First-principles data

formula; space group; case; theory; remark; result
tetragonal P42/nmc ZrO2 with La and Nb substituting 12.5% and 12.5% of the cations, respectively; -; stress-free, one quasi-random Zr24La4Nb4O64 cell; r²SCAN+rVV10; "this method missed its lab check; the tetragonal cell is distorted, and is tetragonal only on average"; "average low-frequency dielectric constant at constant strain 36.2; ε_min^S (static, smallest principal value) 24.4; intermediate principal static dielectric constant (strain-clamped) 41.4; highest principal static k value at fixed strain 42.9"
CO adlayer on Al-terminated RuAl(100); -; 1.07 nm² cell; RPBE//rev-vdW-DF2; not checked against measurements; "mean adsorption energy (per adsorbate, negative for favorable adsorption) at a surface density of 0.9 nm⁻² -0.59 eV; mean adsorption energy (per adsorbate, negative for favorable adsorption) at a surface density of 5.6 nm⁻² -0.55 eV; mean adsorption energy (per adsorbate, negative for favorable adsorption) at a surface density of 7.4 nm⁻² -0.53 eV; mean adsorption energy (per adsorbate, negative for favorable adsorption) at a surface density of 11.2 nm⁻² -0.41 eV; mean adsorption energy (per adsorbate, negative for favorable adsorption) at a surface density of 13.0 nm⁻² -0.20 eV; mean adsorption energy (per adsorbate, negative for favorable adsorption) at a surface density of 14.9 nm⁻² 0.01 eV"
amorphous InGaZnO4 surface at a coverage of 6.9 OH per nm²; -; "surface O atom (bonded to H and Ga, and to Hf of the adsorbate; 0.8 Å above the adsorbate-free surface's top heavy atom) beside the adsorbed product of the step O-H* + HfCl4 → O-HfCl3* + HCl, coverage 0.86 per nm²"; r²SCAN ΔSCF on r²SCAN+rVV10 geometries; "its lab check passed, but had no case like this; one small patch, and a learned potential made the glass; the surface is metastable, as it has a lower form; the product may have lower forms"; "EB(O 1s) (adsorbate-free surface E_vac = 0, calibrated to one experimental line) 537.84 eV; ΔBE(O 1s) vs. the substrate peak 3.29 eV; O 1s core-level shift excluding final-state screening, relative to the same line of the substrate 1.85 eV; O 1s core-level shift from the substrate line (final-state part only) 1.44 eV"
Pca21 Hf0.5Zr0.5O2(001) capacitor with SrO-terminated SrVO3(001) electrodes under short-circuit boundary conditions; -; 8 cation planes thick, ordered alloy, cubic perovskite SrVO3 strained to fit the film, abrupt single-domain model, polarization counted from cubic fluorite, planes counted from the interface that the polarization points away from; r²SCAN+rVV10; "not checked against measurements; the electrode is strained by up to 6.8%"; "local density of states at the Fermi energy in cation plane 7 0.00025 per eV per cation; local density of states at the Fermi energy in cation plane 8 0.0083 per eV per cation"
one W adatom on unsupported graphene with a double vacancy whose 4 dangling bonds are each capped by one H; -; -; HSE06+rVV10 on r²SCAN+rVV10 geometries; "not checked against measurements; a trap on the path costs more to leave; assumes that the spin changes freely"; out-of-plane migration barrier through the layer from the landing site 1.00 eV
monoclinic HfO2(-111) fluorinated to 18.3 F atoms/nm²; -; "surface Hf atom (bonded to 4 F and 4 O; 2.2 Å below the adsorbate-free surface's top heavy atom) beside reacted AlMe3 (split into CH3Al (on F) and C2H6 (with no bond to the surface)), coverage 0.76 per nm²"; r²SCAN ΔSCF on r²SCAN+rVV10 geometries; "its lab check passed, but had no case like this; the surface is metastable, as it has a lower form; other products may be lower; less sure, as electrons probably drifted into a level that the hole pulls down; less sure for a transition metal in a compound"; "ΔBE(Hf 4f7/2) vs. the substrate peak 1.07 eV; Hf 4f7/2 core-level shift from the substrate line (final-state part only) 0.26 eV"
Zn2SnO4 (zinc orthostannate); P4_122; sodium interstitial (Na_i); DD-RSH-CAM; -; shortest Na–O bond length, q = +1 2.11 Å
regular Si-O bond near the interface of Al2O3 on Si(001); -; 0.0 Å into the Si from interface 1, the upper (001) face of Si against Al2O3, total charge 0, reaction: Si-O + H2 → Si-H + H-O; HSE06; "one path at one site in one model; not checked against measurements"; "forward activation energy 2.38 eV; reverse barrier 0.63 eV; ΔE_rxn 1.75 eV"
Si32C16O48H32 supercell representing OSG (SiCOH) with one CH2 bridge per three oxygen bridges; -; reaction Si-C + HCl → Si-Cl + H-C of one molecule with one Si-C bond, at one 1.87 Å bond picked for a low transition state, with the attacked Si bonded to 2 O and 2 C, and the leaving C to 2 H and 2 Si at angles of 109°, 110° and 111° to the bond; r²SCAN on r²SCAN+rVV10 geometries; "the same calculation in r2SCAN+rVV10 missed its lab check on reaction energies; the glass is a bond-switching model"; energy change on reaction, starting from the free gas and the gas-free glass (negative when favoured) 0.13 eV
amorphous SiO2 (OH/Si = 1/6, modeled as Si36O75H6); -; reaction Si-OH + HF → Si-F + H2O of one molecule with one Si-OH bond, at one 1.61 Å bond picked as typical, with the attacked Si bonded to 4 O, and the leaving O to 1 H and 1 Si at an angle of 124° to the bond, before the molecule comes; r²SCAN+rVV10; the glass is a bond-switching model; "Bader charge on the attacked Si atom 3.27 e; QTAIM charge of the leaving O atom -1.48 e"
gas-phase reaction TaCl5(CO) → TaCl5 + CO; -; -; PBE0-D3(BJ); not checked against measurements; "bond dissociation enthalpy at 298 K 41.6 kJ/mol; ΔS(298 K, 1 bar) for the reaction 144 J/(mol K)"
amorphous In-Ga-Zn oxide (In:Ga:Zn = 2:1:3); -; "O atom (bonded to 2 In and 1 Zn; 3.88 Å from the defect) at interstitial H (charge -1; as a hydroxyl; nearest metals Zn at 2.3 Å, Zn at 2.4 Å, Zn at 2.5 Å, In at 2.5 Å and Zn at 2.7 Å)"; r2SCAN; "not checked against measurements; a learned potential made the glass; it may ionize in a larger cell; metals trap two of the electrons, and in HSE06 such forms are almost never as stable as charge +1; includes a lasting rearrangement of the glass; without the cell's charged background, about 0.2 eV higher per unit of positive charge; with the core hole its sign may differ"; "initial-state ΔBE(O 1s) vs. the O mean in the defect-free film -1.29 eV; O 1s binding energy shift without final-state effects, relative to the same atom in the absence of the defect -0.12 eV"
cyclo[C(CHCH3)CHCHCHCH] adsorbed on Al/Ni-terminated NiAl(110) precovered with 2.1 I per nm²; -; 0.94 nm² cell; rev-vdW-DF2; -; "shortest C-Al distance (adsorbate C, surface Al) 2.11 Å; shortest C-Ni distance (adsorbate C, surface Ni) 2.11 Å; longest C-C bond length in the adsorbate 1.52 Å"
AlBr2Cl* → AlBr2* + Cl* on Al/Sc-terminated Al3Sc(111); -; -; optB88-vdW//rev-vdW-DF2; this method puts whole depositions too far uphill; surface reaction energy ΔE, each adsorbate in its own cell -0.12 eV
F/InP(110) with 8.2 F atoms nm⁻² adsorbed on the originally clean surface; -; reaction 1/2 F2(g) → F(surface), 1.47 nm² cell; r²SCAN+rVV10; "this method missed its lab check on metals; a rebuilt layer, which a real surface needn't reach"; "average ΔE of reaction over the coverage range from zero to the present coverage -3.52 eV; mean energy change of the reaction on going from 5.4 nm⁻² to this coverage -3.45 eV"
short-circuited TiN(111)/Hf0.5Zr0.5O2(001)/TiN(111) capacitor with a polar Pca2_1 film and Ti-terminated electrodes; -; 8 cation planes thick, ordered alloy, rock-salt TiN strained to fit the film, abrupt single-domain model, polarization counted from cubic fluorite, planes counted from the interface that the polarization points away from; r²SCAN+rVV10; "not checked against measurements; the film became distorted at an interface"; "local density of states at the Fermi energy in cation plane 1 0.24 per eV per cation; local density of states at the Fermi energy in cation plane 2 0.014 per eV per cation; local density of states at the Fermi energy in cation plane 3 0.0020 per eV per cation; local density of states at the Fermi energy in cation plane 4 0.00033 per eV per cation; local density of states at the Fermi energy in cation plane 5 0.0012 per eV per cation; local density of states at the Fermi energy in cation plane 6 0.015 per eV per cation"